Simulation summary

diamond cubic Si, platinum–arsenic complex (PtSi–AsSi), net spin 1 μB at charge 0 and 2 μB at charge -1 by r2SCAN (remark: the spin is unsure; one charge would lose its carrier to a band; this method missed its lab check) -> ε(0/−1) − E_v 0.78 eV, E_c − ε(0/−1) -0.01 eV
WCl5 adsorbed on Ge(100)-(2×1), with one OH and one H on each dimer, and every OH on the same side of the row, coverage 0.78 per nm², intact by HSE06-D3//r²SCAN+rVV10 (remark: not checked against measurements; a bond of the surface opens) -> E_ad (negative values indicate attraction to the surface) -2.44 eV
regular Si-O bond near the interface of HfO2/nitrided SiO2 on Si(001), 1.4 Å into the amorphous SiO2 from interface 2, the first interface of SiO2 with HfO2, total charge 0, reaction: among the atoms of Si-O + a free H atom, a step that breaks Hf-O and Hf-O and forms Hf-O, Hf-O, Hf-O and O-H by HISS (remark: one path at one site in one model; may include a change elsewhere in the stack; not checked against measurements) -> initial-state total energy relative to the neutral site and atomic H in vacuum 0.01 eV
oxygen interstitial close to the amorphous Al2O3/amorphous InGaZnO4 interface, 3.0 Å into the amorphous InGaZnO4 from interface 2, bonded to 1 In + 1 O + 1 Zn at charge 0, bonded to 1 Al + 2 In + 1 Zn at charge -2 by HSE06 (remark: one site in one model; a metastable level; the glass itself may hold the carrier; not converged with the cell's size; its depth differs with its charge; this method missed its lab check; includes rebonding) -> mass-weighted distortion ΔQ (0/-1) 21.0 amu^½ Å
surface reaction SiH2Cl2* → SiH2Cl* + Cl* on silicon-terminated TaSi2(10-12) precovered with 7.9 CH3O/nm², 1.53 nm² cell by r²SCAN+rVV10//rev-vdW-DF2 (remark: the same calculation in rev-vdW-DF2 missed its lab check on clean surfaces' barriers; the layer has a lower arrangement that the search missed; the saddle has no imaginary mode on a rigid slab; the surface itself rearranges; counts from the reactant's rearranged layer; the top may be too high, as its layer is in a higher form than the reactant's; the search may have missed a lower arrangement of the layer; may include a further rebuilding of the surface; a lower path, on which other bonds change too, may exist; the barrier may be too low, as DFT didn't follow the whole path) -> transition-state level on the energy profile, with the gas-phase reactant as zero 0.57 eV
InAlP2 (P-4m2) with Se on 6.25% of the P sites (1.4×10²¹ cm⁻³), ordered alloy, periodic array of neutral dopants, at the undoped r2SCAN lattice, no spin-orbit coupling by TASK on r²SCAN geometries (remark: not checked against measurements) -> dopant scattering strength for electrons 0.14 eV from the band edge at scattering vector 1.11 Å⁻¹, as rms matrix element times cell volume 84 eV Å³
monoclinic Ga2O3, calcium replacing gallium (CaGa), charge +1, spin 1, on the Ga site with 6 O at a mean 2.00 Å, about C1 symmetry, nucleus: Ca with 6 O at 2.16 to 2.31 Å, part of the defect, 2.31 Å from the atom with the most spin by DD-PBE0 on HSE06 geometries (remark: the isotropic part lacks core polarization) -> A_iso(⁴³Ca) 1.62 MHz, anisotropic ⁴³Ca hyperfine constant b (A∥ = a + 2b) -0.34 MHz
zincblende GeSi, silver replacing germanium (AgGe), ordered model, charge -1, no free-carrier scattering, 1e20 defects/cm³ by r²SCAN + T-matrix and Boltzmann transport (remark: this method missed its lab check on dopants that give free carriers; rough, as its electronic state depends on the k-points; the real, disordered material conducts heat much less well; sensitive to a small gap between the defect's levels) -> κ_ph at T = 200 K 40.6 W/m-K, κ_ph at T = 400 K 25.7 W/m-K, κ_ph at T = 600 K 20.1 W/m-K
CCHCHC(a) → CHCHC(a) + C(a) on the rhodium (100) surface by rev-vdW-DF2 (remark: not checked against measurements) -> reaction energy for separately adsorbed reactants and products 0.09 eV
α-cristobalite SiO2(101) with 4.9 single silanols per nm², band of the O-H stretch of weakly hydrogen-bonded OH bonded to Si (the higher in wavenumber of 2 such; 2 modes per cell) at the reacting site before the step Ge-O-H* + HfCl4 → Ge-O-HfCl3* + HCl (earlier: GeCl4 binds at O-H and loses Cl as HCl, then H2O replaces the grafted group's Cl with OH, releasing HCl (three times)), 1.6 nm² cell by r²SCAN+rVV10 (remark: such values missed their lab check in r2SCAN+rVV10) -> lower end of the band's harmonic frequency range 3754 1/cm, harmonic wave number of the uppermost mode in the band 3774 1/cm
reactant complex of the gas-phase abstraction Ti(CH3)2Cp2 + O → Ti(CH2)(CH3)Cp2 + OH, triplet by PBE0-D3(BJ)//ωB97X-D3(BJ) (remark: not checked against measurements) -> enthalpy change from the free reactants at 298 K -7.2 kJ/mol
Mo5Si3 thermal ALD with alternating MoF6 and SiH3N(CH3)2 pulses, MoF6 first, on Si-terminated Mo5Si3(110), doses: 10 Pa for 2 s then 100 Pa for 10 s, with 5 s purges by a mean-field microkinetic model on optB88-vdW//rev-vdW-DF2 (worse than guessing on published processes) (remark: this model missed its lab check; some by-products' volatility is assumed; saturation is unsure, as dense layers rebuild the surface; self-limited growth, off the film's composition, with solid C favoured; not yet steady) -> net growth per cycle of molybdenum at a deposition temperature of 300 °C 0.42 atoms/nm², net growth per cycle of silicon at a deposition temperature of 300 °C 0.84 atoms/nm²